Simulation summary

When FeCuSi in Cmcm (external pressure of 16 GPa) is calculated with LDA, the net moment is 0.00 μB per atom. When Sr2FeIr4Ge3 in P-4m2 (under uniaxial strain of -1.5% in the [110] direction) is calculated with PBEsol, the net moment is 0.31 μB per atom.